At the r2SCAN+rVV10 level, 2,2,6,6-tetramethyl-3,5-heptanedione (enol) adsorbed on Si(100)-(2×1), with one H on each dimer atom (coverage 0.42 per nm², intact) (remark: not checked against measurements; at best metastable, as a reacted form is lower in r2SCAN+rVV10) shows an E_slab+ads − E_slab − E_ads,free of -0.49 eV. At the rev-vdW-DF2 level, cyclo-C(CH3)N(CH3)SiHN(CH3) adsorbed on Ir(111) shows a nearest-neighbour C_ads–Ir_surf distance of 2.15 Å, a nearest-neighbour N_ads–Ir_surf distance of 2.12 Å, a nearest-neighbour Si_ads–Ir_surf distance of 2.30 Å, a length of the C–C bond in the adsorbed state of 1.51 Å, a r_max(C–N), adsorbate-internal bonds of 1.52 Å and an intra-adsorbate N–Si bond length of 1.85 Å. According to ωB97M-V//ωB97X-D3(BJ), the gas-phase dissociative ionization e⁻ + GaMe3(NMe3) → GaMe2(NMe3) + CH3⁺ + 2 e⁻ (remark: not checked against measurements) has a thermochemical threshold E_th(0 K) of 13.12 eV. At the r2SCAN ΔSCF level, a Ga atom (neighbours O at 1.81, 1.85, 1.89 and 1.90 Å; nearest metal Zn at 3.04 Å; 3.02 Å from the defect) at interstitial H (charge +1; as a hydroxyl; nearest metals Zn at 2.3 Å, Ga at 2.5 Å, In at 2.7 Å, Zn at 2.8 Å and Ga at 3.0 Å) in non-crystalline In–Ga–Zn oxide with [In]:[Ga]:[Zn] = 1:2:1 (remark: not checked against measurements; a learned potential made the glass; includes a lasting rearrangement of the glass; without the cell's charged background, about 0.2 eV higher per unit of positive charge) shows a XPS chemical shift ΔE_b of the Ga 2p level relative to its mean in the defect-free film of -0.23 eV. According to HSE06 hybrid DFT, Cl interstitial in 2:1:2 (In:Ga:Zn) amorphous In-Ga-Zn oxide (mean over sites, Fermi level at the conduction band minimum, against ½Cl2) (remark: a learned potential made the glass; not checked against measurements) has an E^f (q = -1) of -0.61 eV. At the r2SCAN meta-GGA level, one S atom captured by the Al monovacancy in RuAl (Pm-3m, cubic) (S next to 8 Ru and 6 Al) (remark: not checked against measurements; the lone vacancy reconstructs, with one Ru atom moved from its own site to a site of Al) shows an interstitial S–vacancy binding energy without zero-point correction (positive = attractive) of 5.24 eV and an interstitial S–vacancy binding energy including zero-point energy (positive = attractive) of 5.29 eV. According to HSE06 hybrid DFT, vacant O site in amorphous In–Ga oxide (In:Ga = 3:1) (mean over 6 sites with 3 In around the O site, Fermi level at the conduction band minimum, against ½O2) (remark: a learned potential made the glass; not checked against measurements) has an E^f (q = +2) of 2.79 eV. According to r2SCAN+rVV10, the reaction Si-C + H2O → Si-OH + H-C of one molecule with one Si-C bond in amorphous Si42C10O64 cell representing H-free SiOC with 9 at.% C (at one 1.98 Å bond picked for a low product, with the attacked Si bonded to 3 O and 1 C, and the leaving C to 4 Si at angles of 108°, 108° and 120° to the bond, in the product) (remark: the glass is a bond-switching model) has a Bader charge on the attacked Si atom of 3.25 e, a QTAIM charge of the leaving C atom of -2.18 e, a Bader charge of the oxygen from the molecule of -1.46 e and an atoms-in-molecules (AIM) net charge of the transferred hydrogen of 0.08 e.